compound & space group & functional & magnetic moment [μB per atom] \\
\hline
Ru-Zn compound RuZn & Pm-3m & DFT (r2SCAN) & 0.58 \\
Ti9Re7Ni2 & Cmmm & DFT (r2SCAN) & 0.00 \\
ordered In₀.₈Ga₀.₂N & Cmc2₁ & DFT (r2SCAN) & 0.00 \\
lutetium boride (LuB₃) & Cmmm & DFT (r2SCAN) & 0.00 \\